Computed values

At the transition-state theory on optB88-vdW//r2SCAN+rVV10 level, the reaction HfCl4 → HfCl3* + Cl* at a full inhibitor layer of butyltrihydroxysilane (bound by Si(nBu)(OH)3 + OH* → SiC4H11O3* + H2O; 4.2 per nm²), less one molecule per cell, on amorphous HfO$_2$ surface bearing 6.7 OH groups per nm² (1.19 nm² periodic slab, gas held at 10 Pa) (remark: not checked against measurements; from a constrained structure, not a true saddle; one patch of a glass that a learned potential made; the inhibitors move aside, over an unknown barrier; the reference layer relaxed to a lower form; the top may be a constrained point on the way into the layer; with estimated vibrations) shows a common logarithm of the forward reaction rate coefficient (per second, from the adsorbed state) at 250 °C of 4.7.